According to r2SCAN+rVV10, PtTe2F (C2/m, #12) has an exfoliation energy of 30.4 meV/Å², an E_exfol/atom of 108 meV per atom and a single-layer ionization energy (IE) of 5.88 eV. At the r2SCAN+rVV10 level, Zr2TaSe6 (C2/m, #12) shows an exfoliation energy of 18.8 meV/Å², an E_exfol/atom of 73 meV per atom, an interlayer binding energy for an energetically more favourable stacking of 21.1 meV/Å², a Fermi-level DOS of the isolated layer of 0.31 per eV per atom and a monolayer work function of 5.08 eV. According to r2SCAN+rVV10, YUSe4 (C2/m) has an exfoliation energy of 15.1 meV/Å², an E_exfol/atom of 74 meV per atom and an interlayer binding energy for an energetically more favourable stacking of 15.5 meV/Å². According to r2SCAN+rVV10, IrICl2 (P-1) has an exfoliation energy of 13.8 meV/Å², an E_exfol/atom of 59 meV per atom and an interlayer binding energy for an energetically more favourable stacking of 14.6 meV/Å². At the r2SCAN+U+rVV10 level, MgNiCo5O12 (P1, #1) shows an exfoliation energy of 25.5 meV/Å², an E_exfol/atom of 27 meV per atom, a single-layer ionization energy (IE) of 8.65 eV, a monolayer electron affinity of 7.15 eV and a layer height h from lowest to highest nucleus of 6.74 angstrom. According to r2SCAN+rVV10, HoSI (Pmmn, #59) (remark: 4f levels left out) has an exfoliation energy of 12.0 meV/Å², an E_exfol/atom of 44 meV per atom, a single-layer ionization energy (IE) of 6.87 eV, a monolayer electron affinity of 3.73 eV and a layer height h from lowest to highest nucleus of 6.63 angstrom. At the r2SCAN+rVV10 level, CeCdCl6 (C2/m) shows an exfoliation energy of 12.6 meV/Å², an E_exfol/atom of 63 meV per atom, a single-layer ionization energy (IE) of 8.31 eV, a monolayer electron affinity of 6.68 eV and a layer height h from lowest to highest nucleus of 3.62 angstrom. According to r2SCAN+rVV10, PdBrCl3 (P1) has an exfoliation energy of 14.6 meV/Å², an E_exfol/atom of 76 meV per atom, a vacuum level difference between the two sides of the monolayer of 0.11 eV and a layer height h from lowest to highest nucleus of 3.48 angstrom. According to r2SCAN+rVV10, NaYBr4 (P2/m, #10) has an exfoliation energy of 10.3 meV/Å², an E_exfol/atom of 52 meV per atom, a single-layer ionization energy (IE) of 7.64 eV and a monolayer electron affinity of 3.79 eV. At the r2SCAN+rVV10 level, Ba2Al (I4/mmm, #139) shows an exfoliation energy of 34.6 meV/Å², an E_exfol/atom of 205 meV per atom, a Fermi-level DOS of the isolated layer of 0.66 per eV per atom, a monolayer work function of 2.49 eV and a layer height h from lowest to highest nucleus of 3.82 angstrom. At the r2SCAN+rVV10 level, NiCoS4 (P2/m, #10) shows an exfoliation energy of 40.7 meV/Å², an E_exfol/atom of 131 meV per atom, an exfoliation energy of the unrelaxed monolayer of 49.6 meV/Å², a Fermi-level DOS of the isolated layer of 0.49 per eV per atom and a monolayer work function of 6.20 eV. At the r2SCAN+rVV10 level, In2S3 (P-3m1, #164) shows an exfoliation energy of 16.4 meV/Å², an E_exfol/atom of 41 meV per atom, an interlayer binding energy for an energetically more favourable stacking of 17.2 meV/Å² and a single-layer ionization energy (IE) of 7.24 eV. According to r2SCAN+U+rVV10, MnSb2F8 (C2/m) has an exfoliation energy of 23.4 meV/Å², an E_exfol/atom of 70 meV per atom and an exfoliation energy of the unrelaxed monolayer of 29.4 meV/Å². At the r2SCAN+rVV10 level, AgOs2F12 (P-1, #2) shows an exfoliation energy of 15.9 meV/Å², an E_exfol/atom of 26 meV per atom, a monolayer work function of 8.31 eV and a net magnetisation M of the isolated layer of 5 μB per formula unit. According to r2SCAN+rVV10, Ti2CTe2 (P-3m1) has an exfoliation energy of 25.5 meV/Å², an E_exfol/atom of 48 meV per atom, a Fermi-level DOS of the isolated layer of 0.94 per eV per atom, a monolayer work function of 4.61 eV and a layer height h from lowest to highest nucleus of 6.30 angstrom. At the r2SCAN+rVV10 level, C14H11CsO4 (C2/c) shows an exfoliation energy of 12.9 meV/Å², an E_exfol/atom of 10 meV per atom, a single-layer ionization energy (IE) of 5.64 eV, a monolayer electron affinity of 1.64 eV and a layer height h from lowest to highest nucleus of 13.91 angstrom. At the r2SCAN+rVV10 level, TiOS (P2_1/m, #11) shows an exfoliation energy of 16.3 meV/Å², an E_exfol/atom of 48 meV per atom, an interlayer binding energy for an energetically more favourable stacking of 18.5 meV/Å², a single-layer ionization energy (IE) of 6.33 eV and a monolayer electron affinity of 5.41 eV. According to r2SCAN+rVV10, CdOH (C2/m) has an exfoliation energy of 27.2 meV/Å², an E_exfol/atom of 90 meV per atom, a single-layer ionization energy (IE) of 3.48 eV and a monolayer electron affinity of 1.85 eV. At the r2SCAN+rVV10 level, C6H6BrCuNO4 (P2_1/c, #14) shows an exfoliation energy of 25.9 meV/Å², an E_exfol/atom of 31 meV per atom, a single-layer ionization energy (IE) of 3.95 eV, a monolayer electron affinity of 2.71 eV and a net magnetisation M of the isolated layer of 1 μB per formula unit. According to r2SCAN+rVV10, SiS2 (P2_1/c, #14) has an exfoliation energy of 15.0 meV/Å², an E_exfol/atom of 59 meV per atom, a single-layer ionization energy (IE) of 6.71 eV and a monolayer electron affinity of 2.87 eV. At the r2SCAN+rVV10 level, Mg2Ga2SeS4 (P-3m1, #164) shows an exfoliation energy of 16.0 meV/Å², an E_exfol/atom of 22 meV per atom, a single-layer ionization energy (IE) of 5.08 eV, a monolayer electron affinity of 4.06 eV and a layer height h from lowest to highest nucleus of 12.20 angstrom. At the r2SCAN+rVV10 level, PaHICl (R3m, #160) shows an exfoliation energy of 15.2 meV/Å², an E_exfol/atom of 50 meV per atom, a vacuum level difference between the two sides of the monolayer of 0.24 eV and a net magnetisation M of the isolated layer of 2 μB per formula unit. At the r2SCAN+U+rVV10 level, Ti2I3Br (Pmn2_1, #31) shows an exfoliation energy of 12.1 meV/Å², an E_exfol/atom of 59 meV per atom and a vacuum level difference between the two sides of the monolayer of 0.01 eV. At the r2SCAN+rVV10 level, IrOF2 (Pca2_1, #29) shows an exfoliation energy of 20.5 meV/Å², an E_exfol/atom of 31 meV per atom, an interlayer binding energy for an energetically more favourable stacking of 20.9 meV/Å², a Fermi-level DOS of the isolated layer of 0.36 per eV per atom and a monolayer work function of 8.66 eV. According to r2SCAN+rVV10, Nb3SeI7 (P3m1, #156) has an exfoliation energy of 18.9 meV/Å², an E_exfol/atom of 87 meV per atom, a vacuum level difference between the two sides of the monolayer of 0.87 eV, a layer height h from lowest to highest nucleus of 3.72 angstrom and a single-layer strain on separation from the parent crystal of 0.0 %. At the r2SCAN+rVV10 level, Mn2HfSe6 (C2/m) shows an exfoliation energy of 19.8 meV/Å², an E_exfol/atom of 74 meV per atom and a single-layer ionization energy (IE) of 5.40 eV. At the r2SCAN+rVV10 level, CaBi2O(BO3)2 (Pnma, #62) shows an exfoliation energy of 46.8 meV/Å², an E_exfol/atom of 94 meV per atom, a single-layer ionization energy (IE) of 5.57 eV and a monolayer electron affinity of 1.63 eV. According to r2SCAN+rVV10, Ba4PdN (C2/m, #12) has an exfoliation energy of 40.0 meV/Å², an E_exfol/atom of 214 meV per atom, a Fermi-level DOS of the isolated layer of 0.80 per eV per atom, a monolayer work function of 2.74 eV and a layer height h from lowest to highest nucleus of 3.20 angstrom. At the r2SCAN+rVV10 level, BaCaCuGa (R3m, #160) shows an exfoliation energy of 34.9 meV/Å², an E_exfol/atom of 144 meV per atom, a Fermi-level DOS of the isolated layer of 0.39 per eV per atom, a vacuum level difference between the two sides of the monolayer of 0.14 eV and a layer height h from lowest to highest nucleus of 3.83 angstrom. According to r2SCAN+rVV10, AmS2Br2 (C2/m, #12) has an exfoliation energy of 12.0 meV/Å², an E_exfol/atom of 55 meV per atom and an interlayer binding energy for an energetically more favourable stacking of 12.9 meV/Å². According to r2SCAN+rVV10, Si2Te2I (P-1, #2) has an exfoliation energy of 12.0 meV/Å², an E_exfol/atom of 55 meV per atom and an interlayer binding energy for an energetically more favourable stacking of 12.7 meV/Å². At the r2SCAN+U+rVV10 level, Ge2MoF8 (P-1, #2) shows an exfoliation energy of 16.9 meV/Å², an E_exfol/atom of 51 meV per atom, a single-layer ionization energy (IE) of 6.83 eV and a monolayer electron affinity of 4.74 eV.